Computed values

compound, case, theory, result
bare Si(001)-2×1 surface with one Sb atom buried just below the reaction site, "reaction PH3(g) → PH2* + H* (dissociative adsorption) at the two atoms of one dimer (bare Si and bare Si), lateral cell area of 2.36 nm²", r2SCAN+rVV10, d(P–Si) at the TS (bond formed) 2.28 Å; d(H–Si) at the TS (bond formed) 1.98 Å; transition-state interatomic distance of the P–H bond broken in the reaction 1.60 Å; lower-bound estimate of the transition structure's imaginary frequency 915 cm⁻¹
"stepped 4H-SiC(0001) surface with bilayer steps, H-terminated except at the reaction site", "reaction PH3(g) → PH2* + H* (dissociative adsorption; PH2 goes to the Si atom and H to the C atom) at an atom of a step's edge and the lower terrace's nearest (bare C and bare Si), lateral cell area of 2.62 nm²", r2SCAN+rVV10, d(P–Si) at the TS (bond formed) 2.38 Å; d(H–C) at the TS (bond formed) 2.40 Å; transition-state interatomic distance of the P–H bond broken in the reaction 1.41 Å; lower-bound estimate of the transition structure's imaginary frequency 362 cm⁻¹